{"formula": "LiIr2", "sg": "Fd-3m", "xc": "DFT-PBEsol", "V/N [Å3/atom]": 16}